Within DFT-PBE, ordered Cd$_{0.5}$Zn$_{0.5}$Se in P-4m2 is found to have a unit cell dimension a of 4.200 Å, a cell length c of 6.023 Å, a density ρ of 5.247 g/cm3, a ⟨d$_{NN}$⟩ of 2.546 Å and a mean Se–neighbor distance (4 nearest neighbors) of 2.587 Å.
The (11-20) surface of GaAlO$_{3}$ in R3c (7.3 Å thick layer) was studied in DFT-PBEsol, where its surface energy per unit area equals 1.79 J/m².
The (11-20) surface of In4AlAs5 in R3m (8.6 Å film) was studied in DFT-PBE, where its ionization energy equals 5.00 eV.
Within DFT (LDA), an antimony atom occupying a lead lattice site (Sb$_\text{Pb}$) (next to 6 Mg and 6 Pb) in MgPb$_{2}$ in P-6m2 (1 out of 16) (remark: doubtful) is found to have a DOS near E$_{F}$ (about ±0.4 eV) of 0.416 states/eV per atom.
NiCuO$_{4}$ in Imma was studied in DFT (r2SCAN) (remark: doubtful), where its DOS near E$_{F}$ (about ±0.4 eV) equals 0.349 states/eV per atom and its spin polarisation of the electronic states near the Fermi level equals 79.81 %.
The (100) surface of Ti$_{3}$Nb in I4/mmm (6.0 Å thick layer) was studied in DFT-PBE, where its surface energy per unit area equals 1.70 J/m².
Within DFT-PBE, a thin film exposing the (110) face of IrCoAl$_{2}$ (ca. 8 Å thick, outermost aluminum exchanged for titanium) is found to have a DOS near E$_{F}$ (about ±0.2 eV) of 0.783 states/eV per atom.
Within DFT (LDA), Pb3SnO4 in Pm is found to have a volume per atom of 17.8 A^3/atom.
Within DFT-PBE, the (110) surface of NbN (niobium nitride) in I4$_{1}$md (7.1 Å thick layer) (remark: doubtful: it includes the strain energy of another functional's geometry) is found to have a surface energy per unit area of 2.70 J/m².
A gallium atom occupying a germanium lattice site (Ga$_\text{Ge}$) in GeSi$_{3}$C$_{3}$Sn in P3m1 (1 out of 4) was studied in RPBE (remark: doubtful), where its DOS near E$_{F}$ (about ±0.4 eV) equals 0.135 states/eV per atom.
K$_{3}$B$_{2}$TaNb$_{2}$O$_{12}$ in Amm2 was studied in DFT-PBE (remark: doubtful: it includes the strain energy of another functional's geometry), where its E$_{f}$ equals -2.56 eV per atom.
ordered Hf$_{0.75}$Zr$_{0.25}$N in Pm-3m was studied in DFT (r2SCAN), where its density ρ equals 12.19 g/cm3, its ⟨d$_{NN}$⟩ equals 2.265 Å, its unit cell dimension a equals 4.531 Å, its mean Zr–neighbor distance (6 nearest neighbors) equals 2.265 Å and its mean Hf–neighbor distance (6 nearest neighbors) equals 2.265 Å.
Within DFT (r2SCAN), neutral copper in an interstitial position (Cu$_\text{i}$) in Ge$_{5}$C$_{3}$ in P-43m (supercell of 32 atoms) is found to have a largest host-atom relaxation distance of 0.141 Å.
Within DFT (r2SCAN), the (010) surface of ordered GaAs$_{0.8}$Sb$_{0.2}$ in Cm (4.1 Å thick layer) is found to have an EA of 3.76 eV.
Within DFT (r2SCAN), a boron atom occupying a carbon lattice site (B$_\text{C}$) (next to 6 Ta) in TiTa$_{3}$Al$_{2}$C$_{2}$ in P3m1 (1 out of 8) is found to have a DOS near E$_{F}$ (about ±0.4 eV) of 0.307 states/eV per atom.
An atomically thin sheet of SnHfO$_{3}$ in R-3 (1L) was studied in r2SCAN+rVV10, where its EA equals 1.91 eV.